Computed values

r2SCAN+U run on Ni2FeRuO6 (01-12) surface in R3, rhombohedral (remark: may be polar) finished: E_surf = 1.3 J m-2
r²SCAN run on pyrite-type magnesium ditelluride in Pa-3, cubic finished: crystal density = 5.22 g/cc, energy above the convex hull of competing phases = -6 meV/atom, E_coh per atom = 2.80 eV/atom
r²SCAN run on Al2IrO6 in P-31c, trigonal finished: K0 = 221 GPa
r²SCAN run on Mg3ZrO5 in C2/m, monoclinic finished: crystal density = 4.57 g/cc, energy above the convex hull of competing phases = 46 meV/atom, E_coh per atom = 5.96 eV/atom
r2SCAN+rVV10 run on AuInMoS4 in Pc, monoclinic finished: E_f = -0.6 eV/atom
r2SCAN+rVV10 run on Cu2HgRuSe4 in Pca21, orthorhombic finished: crystal density = 8.10 g/cc, energy above the convex hull of competing phases = 56 meV/atom, E_coh per atom = 3.58 eV/atom, total DOS at the Fermi energy = 0.43 per eV per atom
r²SCAN run on CoPdS2 in C2, monoclinic finished: energy above the convex hull of competing phases = 55 meV/atom, total DOS at the Fermi energy = 0.18 per eV per atom
HSE run on ScAl3C3 in Pbca, orthorhombic finished: calculated VBM–CBM gap = 0.8 eV